compound; space group; system; method; net spin on all the Al atoms [electrons]; net spin on all the F atoms [electrons]; net spin on all the Hf atoms [electrons]; net spin on all the O atoms [electrons]
alpha-alumina; R-3c; F_O-Hf_Al, charge -1, spin 1/2, about C1 symmetry; r²SCAN on HSE06 geometries; 0.21; 0.07; 0.50; 0.23